Computed values

Within optB88-vdW//r2SCAN+rVV10, the reaction Hf(OtBu)4 → Hf(OtBu)3* + OtBu* (with further changes of bonds; Hf(OtBu)4 = tetrakis(tert-butoxo)hafnium) on Cu2O(100) with 5.6 bridging OH/nm² (model of native copper oxide) (1.43 nm² cell) (remark: r2SCAN+rVV10 missed its lab check on barriers; crowded by its periodic images) is found to have an energy of the transition state with respect to the separated reactants of -0.73 eV.
Within PBEsol, Si on the Co sublattice at the Σ5 (310)[001] symmetric tilt GB of CoSi2 with the fluorite structure (one antisite atom per 0.89 nm²) (remark: not checked against measurements) is found to have an energy change on moving the solute from a substitutional site in bulk CoSi2 to the most stable segregation site of -1.22 eV.
Within ωB97M-V/SMD//B3LYP-D4 with no outer waters, the aqueous conversion of [CoCl4(OH)]²⁻ (trigonal bipyramidal, quintet) to [CoCl4(OH)(H2O)]²⁻ (octahedral, quintet) (balanced by liquid water) (remark: not checked against measurements) is found to have a change in standard Gibbs free energy at 25 °C of 21.6 kJ/mol.
gaseous Ru(CO)3(PH3) (name: tricarbonyl(phosphine)ruthenium) was studied in B2GP-PLYP-D3(BJ)//ωB97X-D3(BJ) (remark: not checked against measurements), where its vertical ionization potential equals 8.12 eV, its adiabatic ionisation energy equals 7.29 eV, its EA_v equals 0.85 eV, its electron affinity E(optimized neutral) − E(optimized anion) equals 1.51 eV and its VDE (anion) equals 2.60 eV.
A surface Rh atom (bonded to H and 9 Rh, and to P of the adsorbate; 0.1 Å above the adsorbate-free surface's top heavy atom; one of 2 alike) beside reacted PH3 (split into HP (on Rh) and 2 × H (on Rh)) on pristine Rh(111) (coverage 1.01 per nm²) was studied in r2SCAN ΔSCF on r2SCAN+rVV10 geometries (remark: its lab check passed, but had no case like this; other products may be lower), where its Rh 3d5/2 binding energy (referenced to the Fermi level, calibrated to one measured line) equals 307.18 eV, its Rh 3d5/2 binding energy shift relative to the substrate peak equals -0.04 eV, its initial-state contribution to the substrate-referenced rhodium 3d5/2 binding-energy shift equals -0.31 eV and its final-state component of the Rh 3d5/2 CLS (referenced to the substrate line) equals 0.27 eV.
The reaction MoO2Br2 → MoBr* + O* + O* + Br* (in which further bonds part too) on bare Mo(110) surface (1.12 nm² cell, gas at 10 Pa) was studied in transition-state theory on rev-vdW-DF2//r2SCAN+rVV10 (remark: this method missed its lab check on sticking probabilities; an upper limit; no saddle was found), where its log10 of the reaction probability per surface collision at 250 °C equals 0.0.
Within RPBE//r2SCAN+rVV10, the reaction AlCH3(g) → AlCH3* (adsorption of a growth species) on H-passivated GaN(0001) (2×2) surface with N adatoms (1.05 nm² cell) (remark: not checked against measurements; a bond of the slab itself opens; includes a rearrangement of the surface) is found to have an adsorption energy E_ad (more negative means stronger binding) of -2.52 eV.
An ordered alloy with C substituting for 1 of 8 Si atoms in Si [Fd-3m, cubic] (neutral Si7C cell of symmetry P-43m, in tension along [111], other stresses relaxed) was studied in r2SCAN, where its shortest Si–C bond length at peak stress among bonds present in the unstrained crystal equals 2 Å, its longest Si-C distance at maximum stress among pairs that are neighbours in the undeformed lattice equals 2.40 Å, its minimum Si–Si distance at maximum stress among atoms that are neighbors in the unstrained crystal equals 2.34 Å and its longest Si–Si bond length at peak stress (bonds as defined in the unstrained crystal) equals 2.51 Å.
a freestanding HfO2 membrane with (111) faces and 5 cation layers, derived from the monoclinic P21/c polymorph (with 3 HCl taken up on each face per 49 Å² cell) was studied in r2SCAN+rVV10 (remark: not checked against measurements; sensitive to the arrangement of H), where its mean bond length of Cl bound to 1 cation (at the face with the lower vacuum level) equals 2.50 Å, its mean Bader charge of Cl bound to 1 cation (at the face with the lower vacuum level) equals -0.69 e, its average bond length d_avg of Cl coordinated to 2 metal atoms at the surface with lower E_vac equals 2.69 Å, its mean Bader partial charge of Cl with cation coordination number 2 at the lower-vacuum-level termination equals -0.68 e, its average bond length d_avg of O coordinated to 3 metal atoms at the surface with lower E_vac equals 2.09 Å and its mean Bader partial charge of O with cation coordination number 3 at the lower-vacuum-level termination equals -1.29 e.
As-substituted 4H-SiC (P63mc, dopant concentration 3.8×10²⁰ cm⁻³, 0.781% of Si positions) (periodic array of neutral dopants, site beside 4 C (quasi-cubic), at the undoped r2SCAN lattice, site symmetry 3m, no spin-orbit coupling) was studied in LAK on r2SCAN geometries (remark: the same calculation in HSE06 missed its lab check; another form is close in energy, and other methods may prefer it), where its optical effective mass of the conduction electrons equals 0.449 m0 and its unscreened plasma frequency equals 1.08 eV.
a substrate-free Hf0.5Zr0.5O2 film with a thickness of 8 cation layers, cut parallel to the (101) plane of the polar Pca21 crystal (polar axis c, Hf and Zr in alternate planes, at -1.5% biaxial strain, with 1 × (OH⁻ added on the positive face and H⁺ added on the negative face) per 36 Å² cell) was studied in r2SCAN+rVV10 (remark: not checked against measurements; sensitive to the arrangement of H; the k-mesh can miss a band edge), where its ionization energy at the positive polar face equals 6.20 eV, its VBM depth below the vacuum level of the negative polar face equals 6.16 eV, its E_ea (positively polarised face) equals 1.93 eV, its electron affinity E_vac − E_C on the side with negative bound polarization charge equals 1.89 eV and its computed electronic band gap (counting any surface states) equals 4.27 eV.
outward migration of oxygen at Ru(0001) (1.7 O atoms/nm², from its most stable site 2.15 to 4.3 Å deep to that up to 2.15 Å deep) was studied in BEEF-vdW on rescaled rev-vdW-DF2 geometries, where its ZPE-uncorrected overall barrier equals 1.85 eV.
Within transition-state theory on r2SCAN+rVV10, the reaction Ru(dmbd)(CO)3 → C9H9O3Ru* + H* (by C-H scission; Ru(dmbd)(CO)3 = tricarbonyl(2,3-dimethylbutadiene)ruthenium) on bare Pt(111) surface (1.07 nm² cell, gas at 10 Pa) (remark: this method missed its lab check on sticking probabilities; assumes that the H is carried off; its electronic state is in doubt; the adsorbed molecule has a nearly broken bond; with estimated vibrations) is found to have a log10 of the net rate per site in s⁻¹ at 150 °C, for this reaction in the absence of competing ones of 4.2, a log10 of the net rate per site in s⁻¹ at 250 °C, for this reaction in the absence of competing ones of 4.1, a log10 of the net rate per site in s⁻¹ at 350 °C, for this reaction in the absence of competing ones of 4.1 and a log10 of the net rate per site in s⁻¹ at 450 °C, for this reaction in the absence of competing ones of 4.1.
The reaction Si-O + HCl → Si-Cl + H-O of one molecule with one Si-O bond in porous organosilica glass (SiCOH) with Me/Si = 2/3 (simulation cell: Si27C18O45H54) (at one 1.62 Å bond picked as typical, with the attacked Si bonded to 3 O and 1 C, and the leaving O to 2 Si at an angle of 150° to the bond) was studied in r2SCAN+rVV10 (remark: not checked against measurements; the glass is a bond-switching model), where its energy of the unreacted molecule adjacent to the bond vs. the isolated molecule and guest-free glass equals -0.42 eV.
Within r2SCAN+rVV10, V adatom on free-standing 1H-MoS2 monolayer with a θ = 21.8° 5-7 tilt GB featuring S-S bonds (at the transition state for passing through) is found to have an atom–sheet distance, measured from the sheet's mid-plane of 1.39 Å, a Q_B(V) of 1.23 e, a Hirshfeld-partitioned spin magnetization on V of 1.95 Bohr magnetons, a total magnetic moment of 5 Bohr magnetons, a distance of closest approach between V and S atoms of 2.24 Å and a distance of closest approach between V and Mo atoms of 2.74 Å.
A Cu dopant on a Zr site in monoclinic ZrO2 was studied in r2SCAN with HSE06 band edges (remark: less sure for a partly filled d or f shell; the host's gap may be too narrow; this method missed its lab check), where its (−3/−2) defect level above the top of the valence band equals 3.97 eV and its (−3/−2) defect level below the bottom of the conduction band equals 1.23 eV.